Calculated properties

r2SCAN shifted to the HSE06 gap predicts that Ba2GdNbO6 double perovskite in No. 87 has a refractive index at long wavelengths of 2.06, an electronic permittivity of 4.26, a refractive index at 589 nm of 2.11, a birefringence at long wavelengths of 0.012, a birefringence at 589 nm of 0.013 and a Abbe number of 31.
r2SCAN+rVV10 shifted to the HSE06 gap predicts that hexagonal CsAgBrF in No. 186 has a refractive index at long wavelengths of 1.74, an electronic permittivity of 3.01, a refractive index at 589 nm of 1.78, a birefringence at long wavelengths of 0.113, a birefringence at 589 nm of 0.138 and a Abbe number of 23.
r2SCAN shifted to the HSE06 gap gives orthorhombic LaPO4 in No. 63 a refractive index at long wavelengths of 1.69, an electronic permittivity of 2.86, a refractive index at 589 nm of 1.71, a birefringence at long wavelengths of 0.058, a birefringence at 589 nm of 0.060 and a Abbe number of 75. As measured, LaPO4 (monazite, P21/c) has a refractive index of 1.785 (at 589 nm, least principal value).
r2SCAN shifted to the HSE06 gap predicts that tetragonal Li2BaAsP in No. 107 has a refractive index at long wavelengths of 2.99, an electronic permittivity of 8.97, a refractive index at 589 nm of 3.54, a birefringence at long wavelengths of 0.429, a birefringence at 589 nm of 1.125 and an onset of direct absorption at 1 per μm of 1.43 eV.
r2SCAN+rVV10 shifted to the HSE06 gap predicts that triclinic C18H18Cl2O in No. 2 has a refractive index at long wavelengths of 1.76, an electronic permittivity of 3.09, a refractive index at 589 nm of 1.79, a birefringence at long wavelengths of 0.151, a birefringence at 589 nm of 0.171 and a Abbe number of 29.
r2SCAN shifted to the HSE06 gap gives Sr2VN3 in Cmce a refractive index at long wavelengths of 2.48, an electronic permittivity of 6.15, a refractive index at 589 nm of 2.71, a birefringence at long wavelengths of 0.057, a birefringence at 589 nm of 0.094 and an onset of direct absorption at 1 per μm of 2.49 eV.
r2SCAN+rVV10 shifted to the HSE06 gap predicts that monoclinic Rb2NpBr4F2 in No. 12 has a refractive index at long wavelengths of 1.73, an electronic permittivity of 2.99, a refractive index at 589 nm of 1.76, a birefringence at long wavelengths of 0.119, a birefringence at 589 nm of 0.138 and a Abbe number of 32.
r2SCAN+rVV10 shifted to the HSE06 gap predicts that Ba2SI2 in R-3m has a refractive index at long wavelengths of 1.97, an electronic permittivity of 3.86, a refractive index at 589 nm of 2.03, a birefringence at long wavelengths of 0.005, a birefringence at 589 nm of 0.005 and a Abbe number of 19.
r2SCAN+U shifted to the HSE06 gap predicts that monazite-type CePO4 has a refractive index at long wavelengths of 1.74, an electronic permittivity of 3.01, a refractive index at 589 nm of 1.75, a birefringence at long wavelengths of 0.035, a birefringence at 589 nm of 0.036 and a Abbe number of 78. Measurements on it find a refractive index of 1.795 (monazite, at 589 nm).
r2SCAN+rVV10 shifted to the HSE06 gap predicts that C12H18 in P-1 has a refractive index at long wavelengths of 1.74, an electronic permittivity of 3.02, a refractive index at 589 nm of 1.78, a birefringence at long wavelengths of 0.255, a birefringence at 589 nm of 0.291 and a Abbe number of 27.
r2SCAN+rVV10 shifted to the HSE06 gap predicts that monoclinic Na4PbGe2Te6 in No. 5 has a refractive index at long wavelengths of 2.82, an electronic permittivity of 7.93, a refractive index at 589 nm of 3.46, a birefringence at long wavelengths of 0.207, a birefringence at 589 nm of 0.360 and an onset of direct absorption at 1 per μm of 1.86 eV.
r2SCAN+rVV10 shifted to the HSE06 gap predicts that tetragonal Tl2AgPSe4 in No. 82 has a refractive index at long wavelengths of 2.86, an electronic permittivity of 8.18, a refractive index at 589 nm of 3.37, a birefringence at long wavelengths of 0.196, a birefringence at 589 nm of 0.200 and an onset of direct absorption at 1 per μm of 1.79 eV.
r2SCAN+rVV10 shifted to the HSE06 gap predicts that triclinic IrV2S6 in No. 2 has a refractive index at long wavelengths of 3.60, an electronic permittivity of 13.0, a refractive index at 589 nm of 4.00, a birefringence at long wavelengths of 0.917, a birefringence at 589 nm of 1.174 and an onset of direct absorption at 1 per μm of 1.33 eV.
r2SCAN shifted to the HSE06 gap predicts that orthorhombic CsSr2BiO5 in No. 71 has a refractive index at long wavelengths of 1.95, an electronic permittivity of 3.78, a refractive index at 589 nm of 2.01, a birefringence at long wavelengths of 0.074, a birefringence at 589 nm of 0.081 and a Abbe number of 19.
r2SCAN shifted to the HSE06 gap predicts that monoclinic Sr2AmTaO6 in No. 14 has a refractive index at long wavelengths of 1.97, an electronic permittivity of 3.90, a refractive index at 589 nm of 2.02, a birefringence at long wavelengths of 0.015, a birefringence at 589 nm of 0.018 and a Abbe number of 23.
r2SCAN shifted to the HSE06 gap predicts that monoclinic BaCO3 in No. 11 has a refractive index at long wavelengths of 1.64, an electronic permittivity of 2.67, a refractive index at 589 nm of 1.65, a birefringence at long wavelengths of 0.158, a birefringence at 589 nm of 0.166 and a Abbe number of 63. As measured, BaCO3 (aragonite type, Pnma) has a refractive index of 1.62 (average over the principal directions). As measured, BaCO3 (witherite, Pnma) has a size of the birefringence of 0.148 (single crystal, at 589 nm).
r2SCAN shifted to the HSE06 gap predicts that Ca2Mn2O2SeS in Cm has a refractive index at long wavelengths of 2.17, an electronic permittivity of 4.72, a refractive index at 589 nm of 2.28, a birefringence at long wavelengths of 0.116, a birefringence at 589 nm of 0.154 and a Abbe number of 15.
r2SCAN shifted to the HSE06 gap predicts that monoclinic ordered Rb1.5K0.5ZnPb in No. 6 has a refractive index at long wavelengths of 3.40, an electronic permittivity of 11.6, a refractive index at 589 nm of 4.14, a birefringence at long wavelengths of 0.711, a birefringence at 589 nm of 2.552 and an onset of direct absorption at 1 per μm of 0.83 eV.
r2SCAN shifted to the HSE06 gap predicts that rhombohedral Tm2H4Se in No. 166 has a refractive index at long wavelengths of 2.65, an electronic permittivity of 7.02, a refractive index at 589 nm of 3.01, a birefringence at long wavelengths of 0.116, a birefringence at 589 nm of 0.396 and an onset of direct absorption at 1 per μm of 2.22 eV.
r2SCAN shifted to the HSE06 gap gives orthorhombic Zn2MnN3 in No. 36 a refractive index at long wavelengths of 3.05, an electronic permittivity of 9.32, a refractive index at 589 nm of 3.50, a birefringence at long wavelengths of 0.264, a birefringence at 589 nm of 0.286 and an onset of direct absorption at 1 per μm of 1.59 eV.
r2SCAN+rVV10 shifted to the HSE06 gap gives tetragonal Tl2InBr5 in No. 107 a refractive index at long wavelengths of 1.97, an electronic permittivity of 3.87, a refractive index at 589 nm of 2.04, a birefringence at long wavelengths of 0.061, a birefringence at 589 nm of 0.072 and a Abbe number of 19.
r2SCAN shifted to the HSE06 gap predicts that monoclinic Cs2Ag3CeF12 in No. 5 has a refractive index at long wavelengths of 1.71, an electronic permittivity of 2.92, a refractive index at 589 nm of 1.87, a birefringence at long wavelengths of 0.330, a birefringence at 589 nm of 0.544 and an onset of direct absorption at 1 per μm of 2.66 eV.
r2SCAN+rVV10 shifted to the HSE06 gap predicts that C7H4N2O2Se in P21 has a refractive index at long wavelengths of 1.95, an electronic permittivity of 3.79, a refractive index at 589 nm of 2.08, a birefringence at long wavelengths of 0.567, a birefringence at 589 nm of 0.743 and a Abbe number of 6.0.
r2SCAN+rVV10 shifted to the HSE06 gap gives tetragonal In2PoSe2 in No. 109 a refractive index at long wavelengths of 2.65, an electronic permittivity of 7.00, a refractive index at 589 nm of 3.00, a birefringence at long wavelengths of 0.041, a birefringence at 589 nm of 0.006 and an onset of direct absorption at 1 per μm of 1.86 eV.